Computed values

WCoP (tungsten cobalt phosphide) (P21/m, no. 11)
functional: r2SCAN
electrons per atom (filled shells, W 5d): 5.3
band centre from the Fermi level (filled shells, W 5d): -3.48 eV
electrons per atom (filled shells, Co 3d): 7.9
band centre from the Fermi level (filled shells, Co 3d): -2.53 eV
electrons per atom (filled shells, P 3p): 3.5
band centre from the Fermi level (filled shells, P 3p): -6.25 eV

Ba2Pd6Sb (C2/m)
functional: r2SCAN
states at Fermi level with spin-orbit coupling: 0.59 per eV per atom

MnAs2 (manganese arsenide) (Pnnm, no. 58)
functional: r2SCAN
shear modulus: 48.3 GPa
Young's modulus: 118 GPa
Poisson ratio: 0.22
density: 6.13 g/cm³
hydrostatic bulk modulus: 66.6 GPa
universal anisotropy index: 1.3

AgAuGa2S4 (silver gold gallium sulfide) (I-4, no. 82)
functional: r2SCAN
density: 5.57 g/cm³

intermetallic SrCa2Ag3 (P4/mmm, no. 123)
functional: r2SCAN
states at the Fermi level per eV per atom of its element (Sr 4d): 1.10
states at the Fermi level per eV per atom of its element (Ca 3d): 0.84
states at the Fermi level per eV per atom of its element (Ag 4d): 0.031

CrSnRuO6 (chromium tin ruthenium oxide) (P42nm, no. 102)
functional: r2SCAN+U
electrons per atom (filled shells, Cr 3d): 4.0
band centre from the valence band top (filled shells, Cr 3d): -2.52 eV
electrons per atom (filled shells, Sn 5s): 0.6
band centre from the valence band top (filled shells, Sn 5s): -7.36 eV
electrons per atom (filled shells, Sn 5p): 0.8
band centre from the valence band top (filled shells, Sn 5p): -5.15 eV

intermetallic Y4Ru2Pt (R-3m, no. 166)
functional: r2SCAN
bulk modulus: 95 GPa

Li2Co3F8 (lithium cobalt fluoride) (C2/m, no. 12)
functional: r2SCAN+U shifted to the HSE06 gap
refractive index at long wavelengths: 1.48
electronic permittivity: 2.19
refractive index at 589 nm: 1.49
birefringence at long wavelengths: 0.035
birefringence at 589 nm: 0.038
Abbe number: 70

intermetallic PtCuAg2 (Pmm2, no. 25)
functional: r2SCAN
unscreened plasma energy of free electrons: 6.23 eV
least unscreened plasma energy over polarisations: 5.65 eV
plasmonic quality −ε1/ε2 at 633 nm: 0.41
sunlight absorbed by an opaque piece: 33 %
daylight through a 10 nm film: 28 %
width of hyperbolic range: 0.00 eV

Ba2CaAuO6 (barium calcium gold oxide) (Fm-3m, no. 225)
functional: r2SCAN
highest NQR line (O): 2.47 MHz

La4Co3MnO12 (P-1)
functional: r2SCAN+U
bulk modulus: 162 GPa

FeP3O9 (P-1, no. 2)
functional: r2SCAN+U
largest spin moment within a sphere: 4.01 μB

KAlMo2O8 (potassium aluminum molybdenum oxide) (P-3m1, no. 164)
functional: r2SCAN
distance to the next valence band: 0.08 eV

Cs3PrEr2Te6 (cesium praseodymium erbium telluride) (C2/m, no. 12)
functional: r2SCAN+rVV10
distance to the next valence band: 0.00 eV

intermetallic Sr5Pd2Zn5 (C2/m, no. 12)
functional: r2SCAN
reflectance (450 nm): 51 %
reflectance (550 nm): 63 %
reflectance (633 nm): 66 %
reflectance (650 nm): 67 %

RbYPuCl6 (rubidium yttrium plutonium chloride) (P-31c, no. 163)
functional: r2SCAN+rVV10
hole mass (in the ab plane): 44 m_e

Ba2Pd3InSb4 (barium palladium indium antimonide) (P-4m2, no. 115)
functional: r2SCAN+rVV10
unscreened plasma energy of free electrons: 3.02 eV
least unscreened plasma energy over polarisations: 1.78 eV
lowest plasmon: 11.90 eV
sunlight absorbed by an opaque piece: 48 %
daylight through a 10 nm film: 37 %
width of hyperbolic range: 0.00 eV

Tl2AgBrCl3 (Amm2)
functional: r2SCAN+rVV10
electrons per atom (filled shells, Tl 6s): 2.0
band centre from the valence band top (filled shells, Tl 6s): -3.40 eV
electrons per atom (filled shells, Tl 6p): 0.8
electrons per atom (filled shells, Ag 4d): 9.5
band centre from the valence band top (filled shells, Ag 4d): -3.95 eV
electrons per atom (filled shells, Br 4p): 5.3

intermetallic Ba8Ag2Ga (Cm, no. 8)
functional: r2SCAN
magnetisation: 0.007 T
spin polarisation at Fermi level: 23 %

C8H12Br4 (P21/c, no. 14)
functional: r2SCAN+rVV10
mean Bader charge (C): 0.00 e
mean Bader charge (H): 0.06 e
mean Bader charge (Br): -0.18 e

Ti2At3Cl3 (P-62m, no. 189)
functional: r2SCAN+rVV10
electron density of states mass: 12 m_e
effective density of conduction states at 300 K: 1.1e+21 per cm³
distance to the next conduction band of its spin: 0.00 eV
hole mass: 1.5 m_e
hole density of states mass: 4.3 m_e
effective density of valence states at 300 K: 2.2e+20 per cm³

TiAsO4 (Cm)
functional: r2SCAN+U
density: 3.96 g/cm³

YTaPd2Sn2 (Pmn21)
functional: HSE06
calculated band gap: 0.52 eV

K6NbP4 (potassium niobium phosphide) (P63mc, no. 186)
functional: r2SCAN+rVV10
electrons per atom (filled shells, K 3p): 6.0
band centre from the Fermi level (filled shells, K 3p): -14.27 eV
electrons per atom (filled shells, Nb 4d): 4.1
electrons per atom (filled shells, P 3p): 4.3
band centre from the Fermi level (filled shells, P 3p): -1.21 eV

KCN (Cc, no. 9)
functional: r2SCAN
field gradient Vzz (K): 0.62 ×10²¹ V/m²
field gradient's asymmetry (K): 0.26
quadrupole coupling size (K): 0.899 MHz
highest NQR line (K): 0.455 MHz
field gradient Vzz (C): -7.93 ×10²¹ V/m²
field gradient's asymmetry (C): 0.00

K4CuPu3O12 (I4/mmm)
functional: r2SCAN+U
mean Bader basin volume (K): 17.6 Å³
mean Bader basin volume (Cu): 10.7 Å³
mean Bader basin volume (Pu): 13.5 Å³
mean Bader basin volume (O): 14.2 Å³

LiSrMnCl6 (lithium strontium manganese chloride) (C2, no. 5)
functional: HSE06
calculated band gap: 1.73 eV

VRuIr2 (Ama2)
functional: r2SCAN
nearest neighbours (V–Ru): 2.64 Å
nearest neighbours (V–Ir): 2.65 Å

β′-LiZr2(PO4)3
functional: r2SCAN
electron density of states mass: 12 m_e
effective density of conduction states at 300 K: 1e+21 per cm³
distance to the next conduction band: 0.00 eV
hole mass: 9.3 m_e
hole density of states mass: 6.0 m_e
effective density of valence states at 300 K: 3.6e+20 per cm³

FrK2Ho(PO4)2 (P-3m1)
functional: r2SCAN
electron density of states mass: 0.43 m_e
effective density of conduction states at 300 K: 7.2e+18 per cm³
distance to the next conduction band: 0.44 eV
hole mass: 5.5 m_e
hole density of states mass: 11 m_e
effective density of valence states at 300 K: 8.6e+20 per cm³

BaCu2Te2 (barium copper telluride) (I4/mmm, no. 139)
functional: r2SCAN+rVV10
electrons per atom (filled shells, Ba 5p): 6.0
band centre from the valence band top (filled shells, Ba 5p): -14.30 eV
electrons per atom (filled shells, Cu 3d): 9.9
band centre from the valence band top (filled shells, Cu 3d): -2.52 eV
electrons per atom (filled shells, Te 5s): 1.8
band centre from the valence band top (filled shells, Te 5s): -11.78 eV

C15H17NO3 (P21, no. 4)
functional: r2SCAN+rVV10
electron density of states mass: 3.2 m_e
effective density of conduction states at 300 K: 1.5e+20 per cm³
distance to the next conduction band: 0.07 eV
hole mass: 36 m_e
hole density of states mass: 17 m_e
effective density of valence states at 300 K: 1.7e+21 per cm³